Computed values

DFT-HSE06 predicts that BiCdO₂Cl (space group No. 11) has an electronic part of the relative permittivity (ε_el) of 4.04, a lowest zone-center optical phonon frequency of 62 cm^-1 and a highest Γ-point phonon frequency including LO–TO splitting of 583 cm^-1.
PBEsol+U predicts that LiMnVCl₆ (space group No. 149) (remark: relaxed again to a c axis 8% longer than its try's) has an electronic part of the relative permittivity (ε_el) of 3.34 and a lowest zone-center optical phonon frequency of 76 cm^-1.